First-principles data

WC run on Al5RhMoW (#123) finished: density of states within about 0.4 eV of the Fermi level = 0.672 states/eV per atom
LDA run on CdMgS2 (#33), (100) face, 7.1 Å film finished: ionization energy = 6.46 eV
HSE06 run on PuCaO4 (#166), (11-20) face, 5.8 Å film finished: largest spin moment on one atom = 2.763 μB
PBEsol+SOC run on PdCoSi (#129) finished: density of states within about 0.2 eV of the Fermi level = 0.739 states/eV per atom
r²SCAN run on Zn2MgSeTe2 (#156), I substituting for Te (next to 3 Mg and 1 Zn), 1 in 18 finished: substitution energy = 0.73 eV
PBEsol run on SnBi2FeO6 (#14), (010) face, 12.0 Å film finished: largest spin moment on one atom = 3.394 μB
HISS run on PtSrTeO6 (#149), (11-20) face, 5.2 Å film finished: theoretical smallest direct gap = 2.456 eV
r²SCAN run on LaRhPF (P4/nmm) finished: formation energy = -2.36 eV/atom
MACE-MPA-0 (machine-learned potential) run on NiB (#15), Ga substituting for B, 1 in 16 finished: substitution energy = 1.74 eV
HSE06 run on TiV3 (Cmcm), (001) surface, 8.4 Å film (remark: doubtful: it includes the strain energy of another functional's geometry) finished: surface energy = 2.24 J/m2
r2SCAN+rVV10 run on SnTaHfS6 (#156), neutral Ta vacancy, 36-atom cell finished: density of states within about 0.4 eV of the Fermi level = 0.188 states/eV per atom
HSE06 run on CaSc2MoO6 (R3), neutral Sc-on-Mo antisite, 40-atom cell (remark: doubtful: the run may have ended in a false, metastable or unconverged electronic or spin state) finished: theoretical gap between filled and empty levels = 0.000 eV, largest spin moment on one atom = 1.032 μB